Within PET-OMat-S (machine-learned potential), PbCu2SiTe4 (I222, orthorhombic) is found to have an energy of formation of -0.07 eV per atom.
Within MACE-MPA-0 (machine-learned potential), Ag2CuAl3 (P3m1) is found to have an energy of formation of -0.02 eV per atom.
BaCu2Ge (P63/mmc, hexagonal) was studied in r²SCAN, where its energy of formation equals -0.28 eV per atom.
Ga2Te2ClBr (Cm, monoclinic) was studied in vdW-DF-cx (remark: doubtful: it includes the strain energy of another functional's geometry), where its energy of formation equals -0.70 eV per atom.
InAl3AsSb3 (Pmm2, orthorhombic) was studied in PBEsol, where its energy of formation equals -0.15 eV per atom.
Within HSE06, SrFeAl2 (P21/m, monoclinic) is found to have an energy of formation of -0.06 eV per atom.
ScHgIn2 (P4/mmm) was studied in vdW-DF (remark: doubtful: it includes the strain energy of another functional's geometry), where its energy of formation equals -0.26 eV per atom.
Within MACE-MPA-0 (machine-learned potential), CuNiS2 (P63/mmc) is found to have an energy of formation of -0.20 eV per atom.
Hf4Ru5In (P4/mmm, tetragonal) was studied in MACE-MPA-0 (machine-learned potential), where its energy of formation equals -0.68 eV per atom.
Within r2SCAN-L, Sn3Ge5Te8 (Cm) (remark: doubtful: it includes the strain energy of another functional's geometry) is found to have an energy of formation of -0.10 eV per atom.
Mg3BN3 (magnesium boron nitride) (P4/mmm, tetragonal) was studied in RPA@r2SCAN (remark: doubtful: it includes the strain energy of another functional's geometry), where its energy of formation equals -0.97 eV per atom.
HfNb3N2 (P4mm, tetragonal) was studied in PBEsol, where its energy of formation equals -1.01 eV per atom.